Ca2Cl2MnO2 (I4/mmm, #139); PBEsol+SOC; N(E) within ~0.2 eV of EF 0.328 states/eV per atom; max. atomic spin moment ms 3.771 Bohr magnetons; maximum on-site orbital magnetic moment (absolute value) 0.010 Bohr magnetons
Hf2Se3Te3Ti (P3m1, #156), uniaxial ε_[11-20] = +4.5%, ε⊥ = 0; DFT-LDA; N(E) within ~0.2 eV of EF 0.281 states/eV per atom
Ta2ZrMoP4 (tantalum zirconium molybdenum phosphide) (Pmm2, #25); r2SCAN meta-GGA; N(E) within ~0.2 eV of EF 0.234 states/eV per atom
BGaP4Sc2 (Pm, #6); WC; N(E) within ~0.2 eV of EF 0.210 states/eV per atom
Mo2SeTe3 (Pm, #6), uniaxial strain ∥ [100]: +3%; r2SCAN+rVV10; N(E) within ~0.2 eV of EF 0.309 states/eV per atom; energy relative to the unstrained structure 7.740 meV per atom; uniaxial stress (+ tensile, − compressive) 3.288 GPa
CaLaZr2O6 (calcium lanthanum zirconium oxide) (R32, #155), lattice fixed to that of CaLaTi2O6; HSE06 hybrid DFT; N(E) within ~0.2 eV of EF 0.274 states/eV per atom
Cu4GaLa2SnZn2 (C222, #21); LAK; N(E) within ~0.2 eV of EF 0.560 states/eV per atom
AlC2SeTi4 (P-6m2, #187), lattice fixed to that of Ti4GaC2Se; HSE06 hybrid DFT; N(E) within ~0.2 eV of EF 0.178 states/eV per atom
BaLaPd2P2 (barium lanthanum palladium phosphide) (P-3m1, #164), pressure: 3 GPa; optB86b-vdW; N(E) within ~0.2 eV of EF 0.268 states/eV per atom
SrPt2SiAl (I-4m2); HSE03; N(E) within ~0.2 eV of EF 0.433 states/eV per atom
MnCo2AuN (P4/mmm); HSE06 hybrid DFT; N(E) within ~0.2 eV of EF 0.166 states/eV per atom; spin polarization near EF -27.79 %; max. atomic spin moment ms 3.663 Bohr magnetons
intermetallic ZrTa3Al2 (Fmm2, #42), lattice fixed to that of ZrTa3Ga2; DFT (PBEsol); N(E) within ~0.2 eV of EF 0.466 states/eV per atom; polarization-averaged intraband plasma energy 2.895 eV; mean ρ0 × λ over crystal directions 21.71 10⁻¹⁶ Ω m²
AlMoNSi (P6_3mc, #186); DFT-LDA; N(E) within ~0.2 eV of EF 0.524 states/eV per atom
GeNi2Sc2Si (P-6m2, #187), lattice fixed to that of Nd2Ni2GeSi; PBEsol+U; N(E) within ~0.2 eV of EF 0.977 states/eV per atom
intermetallic BaAgAu2Ga (I-4m2, #119); r2SCAN meta-GGA; N(E) within ~0.2 eV of EF 0.388 states/eV per atom; polarization-averaged intraband plasma energy 4.904 eV; ωp (basal plane) 5.341 eV; bare c-axis plasma frequency ωp,c 3.886 eV; mean ρ0 × λ over crystal directions 15.98 10⁻¹⁶ Ω m²; product of resistivity and electron mean free path in the ab plane 13.50 10⁻¹⁶ Ω m²
STeTi (P-6m2, #187), pressure: 1.5 GPa; DFT-LDA; N(E) within ~0.2 eV of EF 0.904 states/eV per atom; max. atomic spin moment ms 0.000 Bohr magnetons
intermetallic Zr6WPt (I4/mmm, #139), uniaxial strain ∥ [110]: -2.4%; r2SCAN meta-GGA; N(E) within ~0.2 eV of EF 1.024 states/eV per atom; energy relative to the unstrained structure 5.521 meV per atom; uniaxial stress (+ tensile, − compressive) -3.581 GPa
intermetallic TaW3Ru2 (Cmm2, #35); r2SCAN+SOC; N(E) within ~0.2 eV of EF 0.901 states/eV per atom
intermetallic Pd3CuSn2 (P4/mmm, #123); r2SCAN-L; N(E) within ~0.2 eV of EF 0.453 states/eV per atom
PtNiSi (F-43m); DFT (PBEsol); N(E) within ~0.2 eV of EF 0.515 states/eV per atom; Fermi-surface average of vF 5.594 10⁵ m/s; isotropic shear modulus μ (Hill approximation) 46.61 GPa; Young's modulus (Voigt–Reuss–Hill average) 130.2 GPa; stiffness matrix element C11 251.5 GPa; stiffness matrix element C12 190.5 GPa
TiMnIrNi (Pmmm); r2SCAN meta-GGA (remark: not the ground state); N(E) within ~0.2 eV of EF 0.462 states/eV per atom; Fermi-surface average of vF 3.949 10⁵ m/s; spin polarization near EF -72.77 %; max. atomic spin moment ms 3.664 Bohr magnetons
alpha-ThSi2-type lanthanum disilicide; DFT (PBEsol); N(E) within ~0.2 eV of EF 0.515 states/eV per atom
intermetallic SrYPt2Zn2 (P-3m1, #164); WC (remark: doubtful); N(E) within ~0.2 eV of EF 0.581 states/eV per atom
intermetallic CrPd3 (Pm-3m, #221), lattice fixed to that of CrRh3; rSCAN; N(E) within ~0.2 eV of EF 1.259 states/eV per atom; Fermi-surface average of vF 2.759 10⁵ m/s; spin polarization near EF 52.22 %; max. atomic spin moment ms 3.215 Bohr magnetons
intermetallic MoIr3 (Pm-3m, #221); MS-B86bl; N(E) within ~0.2 eV of EF 0.742 states/eV per atom; Fermi-surface average of vF 4.838 10⁵ m/s
WPt2Ni (I4/mmm); OFR2; N(E) within ~0.2 eV of EF 0.680 states/eV per atom; Fermi-surface average of vF 3.519 10⁵ m/s
L21 InPd2Ti; HSE06 hybrid DFT; N(E) within ~0.2 eV of EF 0.674 states/eV per atom; Fermi-surface average of vF 3.808 10⁵ m/s; isotropic shear modulus μ (Hill approximation) 36.82 GPa; Young's modulus (Voigt–Reuss–Hill average) 102.5 GPa; stiffness matrix element C11 175.7 GPa; stiffness matrix element C12 147.8 GPa
stannite-type copper manganese tin selenide, (001)-plane biaxial strain: -1%; r2SCAN+rVV10; N(E) within ~0.2 eV of EF 0.046 states/eV per atom; spin polarization near EF 58.71 %; max. atomic spin moment ms 4.385 Bohr magnetons
TiNbGe (titanium niobium germanide) (P4/nmm, #129); HSE06 hybrid DFT; N(E) within ~0.2 eV of EF 0.461 states/eV per atom
tin carbide (Imm2, #44); r2SCAN meta-GGA; N(E) within ~0.2 eV of EF 0.196 states/eV per atom
C4SiTa2W (P3m1, #156); r2SCAN+SOC; N(E) within ~0.2 eV of EF 0.460 states/eV per atom
intermetallic AuGa5 (P-62m, #189); HISS+SOC (remark: doubtful: it relaxed to a cell whose proportions differ from the given one's by over 8%); N(E) within ~0.2 eV of EF 0.303 states/eV per atom